crystal & case & theory & result \\
\hline
[ZrF(H2O)7]³⁺ in aqueous solution & triangular dodecahedral, 2S+1 = 1 & B3LYP-D4/C-PCM with no outer waters & d(Zr–F) 1.950 Å; d_min(Zr–OH2) 2.218 Å; longest Zr–O(aqua) distance 2.319 Å \\
[ZrF(OH)2(H2O)4]⁺(aq) & pentagonal-bipyramidal environment, total spin 0 & B3LYP-D4/C-PCM with no outer waters & d(Zr–F) 1.994 Å; r(Zr-OH) 1.999 Å; d_min(Zr–OH2) 2.301 Å; longest Zr–O(aqua) distance 2.374 Å \\
[ZrF2(H2O)6]²⁺(aq) & triangular dodecahedral, 2S+1 = 1 & B3LYP-D4/C-PCM with no outer waters & d(Zr–F) 1.966 Å; d_min(Zr–OH2) 2.266 Å; longest Zr–O(aqua) distance 2.339 Å \\